Mo5RuAgAl in Pmm2, Si substituting for Al, 1 in 4 | PET-MAD-S 1.6 (machine-learned potential) | substitution energy E$_{sub}$ -0.12 eV